| crystal | theory | work of separation [J/m²] | work of adhesion (at most twice the metal's surface energy) [J/m²] | contact angle [degrees] | spacing [Å] |
|---|---|---|---|---|---|
| Pd(111) on W2C(111) (ζ-Fe2N structure) | r²SCAN+rVV10 | 3.98 | 3.78 | 0 | 1.66 |